Calculated properties

When a Sb dopant on a Se site (Sb(Se)) (site 1 of 4) in TaW₃S₄Se₄ [Cm] (12.5% Sb-doped) is calculated with GFN1-xTB (tight binding), the density of electronic states g(E) within roughly 0.4 eV on either side of the Fermi level is 0.262 states/eV per atom.
We ran HISS on Cu₃Sn₂Bi [P6₃/mmc] and found that its density of electronic states g(E) within roughly 0.4 eV on either side of the Fermi level is 0.334 states/eV per atom.
When a Si dopant on a C site (Si(C)) (next to 3 Ti and 3 Zr) in Zr₂Ti₂VC₅ [R3̄m] (1/20 substitution) is calculated with r2SCAN meta-GGA, the density of electronic states g(E) within roughly 0.4 eV on either side of the Fermi level is 0.258 states/eV per atom.
We ran optB86b-vdW on a Hg dopant on an In site (Hg(In)) in Mg₅PdIn [P4/mmm] (1/4 substitution) and found that its density of electronic states g(E) within roughly 0.4 eV on either side of the Fermi level is 0.365 states/eV per atom.
We ran HSE06 hybrid DFT on a neutral W-on-Ru antisite (W(Ru)) in WRuGe₂ [Fm3̄m] (simulation box of 32 atoms) and found that its density of electronic states g(E) within roughly 0.4 eV on either side of the Fermi level is 0.643 states/eV per atom.
When Nb₂TiVO₈ [Imm2] is calculated with DFT (PBEsol), the density of electronic states g(E) within roughly 0.4 eV on either side of the Fermi level is 0.456 states/eV per atom, the spin polarization near EF is 49.63 % and the largest local magnetic moment (spin contribution) is 1.545 Bohr magnetons.
When HfTi₃C₃N [R3m] is calculated with DFT-LDA, the density of electronic states g(E) within roughly 0.4 eV on either side of the Fermi level is 0.198 states/eV per atom.
We ran HSEsol on an isolated sheet of Hf₂TiTe₆ (remark: doubtful) and found that its density of electronic states g(E) within roughly 0.4 eV on either side of the Fermi level is 0.192 states/eV per atom.
We ran DFT (PBEsol) on an In dopant on a Ca site (In(Ca)) in Ca₆MoO₈ [I4/mmm] (1/12 substitution) and found that its density of electronic states g(E) within roughly 0.4 eV on either side of the Fermi level is 0.245 states/eV per atom, its spin polarization near EF is 78.33 %, its net spin magnetic moment per cell is 3.8 Bohr magnetons and its largest local magnetic moment (spin contribution) is 1.314 Bohr magnetons.
We ran HISS on a neutral In vacancy (V(In)) in La₃Pt₂NiIn₃ [P31m] (simulation box of 27 atoms) (remark: doubtful: the average over energy may be far from the value at the Fermi level itself, and can even change the other way) and found that its density of electronic states g(E) within roughly 0.4 eV on either side of the Fermi level is 0.529 states/eV per atom.
We ran DFT (PBEsol) on neutral N at an interstitial site (Nᵢ) in Ca₂PtAu [Fm3̄m] (simulation box of 32 atoms) and found that its density of electronic states g(E) within roughly 0.4 eV on either side of the Fermi level is 0.408 states/eV per atom.
We ran r2SCAN meta-GGA on a neutral Ca vacancy in CaCu3O4 [Pm-3n] (32-atom cell) and found that its density of electronic states g(E) within roughly 0.4 eV on either side of the Fermi level is 0.404 states/eV per atom.
When Ba₈La [I4/mmm] is calculated with r2SCAN meta-GGA, the density of electronic states g(E) within roughly 0.4 eV on either side of the Fermi level is 1.778 states/eV per atom.
We ran DFT (PBEsol) on a neutral S vacancy (V(S)) (4-fold site) in Sc₂HfS₄ [Cmmm] (simulation box of 28 atoms) and found that its density of electronic states g(E) within roughly 0.4 eV on either side of the Fermi level is 0.431 states/eV per atom.
We ran r²SCAN-L on ZrIrNi [P2₁/m] and found that its density of electronic states g(E) within roughly 0.4 eV on either side of the Fermi level is 0.768 states/eV per atom.
We ran r2SCAN meta-GGA on a Ti dopant on a vanadium site (Ti(V)) (site 3 of 3) in HfV₃In₂C₂ [P3m1] (1/12 substitution) and found that its density of electronic states g(E) within roughly 0.4 eV on either side of the Fermi level is 0.586 states/eV per atom.
When Ag substituting for W in WRh3 [P63/mmc] (1 in 6) is calculated with HSE06 hybrid DFT, the density of electronic states g(E) within roughly 0.4 eV on either side of the Fermi level is 0.591 states/eV per atom.
When a neutral Pt-on-La antisite (Pt(La)) in La₂Pt₈P [Cm] (simulation box of 33 atoms) is calculated with r2SCAN meta-GGA, the density of electronic states g(E) within roughly 0.4 eV on either side of the Fermi level is 0.469 states/eV per atom.
When Nb17ReN18 [R3m] is calculated with HSE06 hybrid DFT, the density of electronic states g(E) within roughly 0.4 eV on either side of the Fermi level is 0.100 states/eV per atom.
When a neutral Cr vacancy (V(Cr)) in CrMn₂Si [P4/mmm] (simulation box of 32 atoms) is calculated with DFT (PBEsol), the density of electronic states g(E) within roughly 0.4 eV on either side of the Fermi level is 0.904 states/eV per atom, the spin polarization near EF is -18.52 %, the net spin magnetic moment per cell is 3.376 Bohr magnetons and the largest local magnetic moment (spin contribution) is 0.490 Bohr magnetons.
We ran HSE03 on In substituting for Mg in MgLaSn [P63/mmc] (1 in 12) and found that its density of electronic states g(E) within roughly 0.4 eV on either side of the Fermi level is 0.455 states/eV per atom.
When a neutral Ir-on-Ag antisite (Ir(Ag)) (site 2 of 3) in Sc₆IrAg₅ [C2/m] (simulation box of 36 atoms) is calculated with HSE06 hybrid DFT, the density of electronic states g(E) within roughly 0.4 eV on either side of the Fermi level is 0.549 states/eV per atom.
We ran HSE06 hybrid DFT on an Ag dopant on a W site (Ag(W)) in WGe₂ [I4/mmm] (1/9 substitution) and found that its density of electronic states g(E) within roughly 0.4 eV on either side of the Fermi level is 0.169 states/eV per atom.
We ran r²SCAN+D4+SOC on La7Bi3N2 [Cmmm] and found that its density of electronic states g(E) within roughly 0.4 eV on either side of the Fermi level is 0.771 states/eV per atom.